Calculated properties

We ran GGA-PBEsol on the (11-20) surface of Sr2Ni3 [P-3m1] (8.1 Å film) and found that its surface energy is 1.03 J/m².